{"compound": "Hf2ON2", "space_group": "Cc", "method": "DFT (r2SCAN)", "average net Bader charge per Hf atom [e]": 2.50, "average net Bader charge per O atom [e]": -1.42, "average net Bader charge per N atom [e]": -1.80}
{"compound": "Al4SnS7", "space_group": "Pmn2_1", "method": "DFT (r2SCAN)", "ratio of bulk modulus to shear modulus": 1.28, "longitudinal speed of sound [km/s]": 4.42, "shear-wave speed cs [km/s]": 2.73, "average acoustic velocity [km/s]": 3.01, "TD [K]": 312, "minimal lattice thermal conductivity (k_min) [W/(m K)]": 0.66}
{"compound": "AgPtSbS3", "space_group": "P2_12_12_1", "method": "r2SCAN shifted to the HSE06 gap", "refractive index extrapolated to infinite wavelength": 3.18, "ε_inf": 10.1, "refractive index at a wavelength of 589 nm": 4.08, "static electronic birefringence": 0.360, "589 nm birefringence": 0.829, "photon energy hν at the 1 per micron onset of direct absorption [eV]": 1.81}
{"compound": "RbYbSiS4", "space_group": "P2_12_12_1", "method": "r2SCAN+rVV10", "average net Bader charge per Rb atom [e]": 0.85, "average net Bader charge per Yb atom [e]": 1.88, "average net Bader charge per Si atom [e]": 2.71, "average net Bader charge per S atom [e]": -1.36}
{"compound": "K4InI5", "space_group": "I4/mmm", "method": "hybrid DFT (HSE06)", "theoretical min. direct gap [eV]": 2.48, "theoretical Eg^SOC [eV]": 2.40, "theoretical Eg^dir (with SOC) [eV]": 2.40}
{"compound": "C14H18N4O2S2Si", "space_group": "C2", "method": "r2SCAN+rVV10", "⟨V_Bader⟩(N) [Å^3]": 14.5, "⟨V_Bader⟩(H) [Å^3]": 6.4, "⟨V_Bader⟩(Si) [Å^3]": 2.6, "⟨V_Bader⟩(C) [Å^3]": 9.8, "⟨V_Bader⟩(O) [Å^3]": 14.8, "⟨V_Bader⟩(S) [Å^3]": 33.3}
{"compound": "LaRu2RhB2", "space_group": "Cmmm", "method": "DFT (r2SCAN)", "ε2 at 3 eV excluding the intraband (Drude) term": 18, "ε2 at 5 eV excluding the intraband (Drude) term": 9.0}
{"compound": "Pb2CoPoO6", "space_group": "P-1", "method": "r2SCAN+U shifted to the HSE06 gap", "589 nm refractive index for polarization 28° off the c-axis": 3.21, "n (λ = 589 nm, E at 45° to a)": 3.23, "refractive index at 589 nm in another direction 45° from the a axis": 3.37}
{"compound": "Ta3Nb2Au", "space_group": "P4/mmm", "method": "DFT (r2SCAN)", "average net Bader charge per Ta atom [e]": 0.36, "average net Bader charge per Nb atom [e]": 0.16, "average net Bader charge per Au atom [e]": -1.40}
{"compound": "Pd3PtSe4", "space_group": "P4_2/m", "method": "DFT (r2SCAN)", "zz component of the Se electric-field-gradient tensor in its principal axis system [×10²¹ V/m²]": -6.63, "Se-site field-gradient asymmetry parameter": 0.50}
{"compound": "K2Te2", "space_group": "P-62m", "method": "r2SCAN+rVV10", "energy above the ground-state hull [meV per atom]": 22, "atomisation energy per atom [eV atom⁻¹]": 2.71, "theoretical density [g cm⁻³]": 3.31, "ΔHf (incl. SOC) [eV atom⁻¹]": -0.987}
{"compound": "Hg4GeS6", "space_group": "Cc", "method": "r2SCAN+rVV10", "VBM-referenced center of mass of the occupied S 3p partial DOS [eV]": -2.41}